First-principles data

PBEsol ΔSCF on r²SCAN+rVV10 geometries run on bare Ir(111), C atom (bonded to 3 H and C; one of 3 alike) of intact adsorbed tBuOH, coverage 0.98 per nm² (remark: its lab check passed, but had no case like this) finished: BE(C 1s) relative to the Fermi edge with single-line experimental calibration = 284.21 eV
HSE06 ΔSCF on r²SCAN+rVV10 geometries run on bare Ge(100) p(2×2) surface with tilted dimers, C atom (bonded to 2 O and C) of intact adsorbed EtCOOH, adsorbed at an areal density of 0.78/nm² (remark: less sure, as electrons probably drifted into a level that the hole pulls down) finished: C 1s binding energy (referenced to the vacuum level of the adsorbate-free surface, calibrated to one measured line) = 293.56 eV
HSE06 ΔSCF on r²SCAN+rVV10 geometries run on bare, unpassivated (0001) surface of the α polymorph of Al2O3, C atom (bonded to N and 3 C) of intact adsorbed Ta(NtBu)(NEt2)3, adsorbed at an areal density of 0.73/nm² (remark: its lab check passed, but had no case like this; partly dissociated, with a bond stretched by over 18%) finished: C 1s binding energy (referenced to the vacuum level of the adsorbate-free surface, calibrated to one measured line) = 291.58 eV
PBEsol ΔSCF on r²SCAN+rVV10 geometries run on hydroxylated m-HfO2(-111) with 2.3 terminal OH, 2.3 bridging OH and 2.3 H2O per nm², C atom (in C4H12NSi; bonded to 2 H, N and C; C-N 1.50 Å, C-C 1.53 Å) of the adsorbed product of the step O-H* + SiH2(NEt2)2 → O-SiH2(NEt2)* + HNEt2, adsorbed at an areal density of 0.76/nm² (remark: its lab check passed, but had no case like this; the product may have lower forms) finished: C 1s binding energy (referenced to the vacuum level of the adsorbate-free surface, calibrated to one measured line) = 290.20 eV
r²SCAN ΔSCF on r²SCAN+rVV10 geometries run on bare diamond(100) with an (2×1) reconstruction of symmetric dimers, C atom (bonded to 3 H and C; C-C 1.49 Å) of intact adsorbed acetylacetone (enol), adsorbed at an areal density of 0.99/nm² (remark: at best metastable, as a reacted form is lower) finished: C 1s binding energy (referenced to the vacuum level of the adsorbate-free surface, calibrated to one measured line) = 290.38 eV, C 1s BE shift from the substrate signal = -0.58 eV, initial-state term of ΔEB(C 1s) relative to the substrate line = -1.75 eV, final-state contribution to the C 1s core-level shift relative to the substrate peak = 1.17 eV
HSE06 ΔSCF on r²SCAN+rVV10 geometries run on clean β-Ga2O3(010) slab, C atom (in C6H18HfN3; bonded to 3 H and N; 2.0 Å above the adsorbate-free surface's top heavy atom; one of 5 alike) of the adsorbed product of the step Hf(NMe2)4 → Hf(NMe2)3* + NMe2*, adsorbed at an areal density of 0.73/nm² (remark: its lab check passed, but had no case like this; the surface is metastable, as it has a lower form; the product may have lower forms) finished: C 1s binding energy (referenced to the vacuum level of the adsorbate-free surface, calibrated to one measured line) = 291.57 eV
r²SCAN ΔSCF on r²SCAN+rVV10 geometries run on (10-10)-oriented β-Si3N4 with surface concentrations of 4.5 × 10¹⁴ NH2/cm² and 4.5 × 10¹⁴ NH/cm², C atom (bonded to 3 H and N; one of 8 alike) of intact adsorbed Hf(NMe2)4, adsorbed at an areal density of 0.76/nm² (remark: its lab check passed, but had no case like this) finished: C 1s binding energy (referenced to the vacuum level of the adsorbate-free surface, calibrated to one measured line) = 288.98 eV
PBEsol ΔSCF on r²SCAN+rVV10 geometries run on α-cristobalite SiO2 (101) with silanol number αOH = 4.9 nm⁻² (single silanols), C atom (in C4H13MoN2O; bonded to 3 H and N; one of 4 alike) of the adsorbed product of the step O-Mo(NMe2)3* + H2O → O-Mo(NMe2)2(OH)* + HNMe2 (earlier: Mo(NMe2)4 binds at O-H and loses NMe2 as HNMe2), adsorbed at an areal density of 0.61/nm² (remark: its lab check passed, but had no case like this; not fully relaxed in its magnetic state; the product may have lower forms) finished: C 1s binding energy (referenced to the vacuum level of the adsorbate-free surface, calibrated to one measured line) = 290.96 eV